r²SCAN predicts that AlHfTaO6 (aluminum hafnium tantalum oxide) (P4_2nm, tetragonal) has a hole self-trapping energy of 0.36 eV and a depth of the self-trapped hole's level of 1.67 eV.